DFT results

[DFT (PBE)] Ta₄OsC₃ (P6₃/mmc): density = 15.60 g/cm^3, energy relative to competing phases = 64 meV atom⁻¹, crystal binding energy relative to isolated atoms = 8.56 eV atom⁻¹, D(E_F) = 0.48 per eV per atom
[r2SCAN meta-GGA] Rb₃YF₆ (I4/mmm): density = 3.25 g/cm^3, energy relative to competing phases = 113 meV atom⁻¹, crystal binding energy relative to isolated atoms = 4.62 eV atom⁻¹
[r2SCAN meta-GGA] Ce2CuSi3 (P6/mmm): density = 5.81 g/cm^3, crystal binding energy relative to isolated atoms = 5.06 eV atom⁻¹, D(E_F) = 0.54 per eV per atom
[rev-vdW-DF2] Lu₂O₂Se (lutetium oxyselenide) (P6₃/mmc): density = 9.40 g/cm^3
[r2SCAN meta-GGA] WReP (Pnma): density = 15.81 g/cm^3, energy relative to competing phases = 187 meV atom⁻¹, crystal binding energy relative to isolated atoms = 6.41 eV atom⁻¹, D(E_F) = 0.46 per eV per atom
[r2SCAN+rVV10] Ca₂NBr (calcium nitride bromide) (R3̄m): density = 3.60 g/cm^3, crystal binding energy relative to isolated atoms = 4.36 eV atom⁻¹
[r2SCAN+U] Mn7VO12 (C2/c): density = 4.92 g/cm^3
[r2SCAN meta-GGA] L21 Ni₂TaGa: density = 11.77 g/cm^3, energy relative to competing phases = 2 meV atom⁻¹, crystal binding energy relative to isolated atoms = 5.39 eV atom⁻¹, D(E_F) = 0.48 per eV per atom
[r2SCAN meta-GGA] FeGaF₆ (Fm3̄m): density = 3.60 g/cm^3, energy relative to competing phases = 31 meV atom⁻¹, crystal binding energy relative to isolated atoms = 4.33 eV atom⁻¹
[r2SCAN+rVV10] UO₂F₂ (uranyl difluoride) (R3̄m): density = 6.68 g/cm^3, energy relative to competing phases = -97 meV atom⁻¹, crystal binding energy relative to isolated atoms = 6.16 eV atom⁻¹; vs measured: density = 6.37 g/cm³
[r2SCAN meta-GGA] BaRh₂GeAs (I4mm): density = 7.53 g/cm^3, energy relative to competing phases = -13 meV atom⁻¹, crystal binding energy relative to isolated atoms = 4.83 eV atom⁻¹, D(E_F) = 0.44 per eV per atom
[r2SCAN meta-GGA] KTlAg₂S₂ (P4/nmm): density = 6.15 g/cm^3, energy relative to competing phases = 39 meV atom⁻¹, crystal binding energy relative to isolated atoms = 2.96 eV atom⁻¹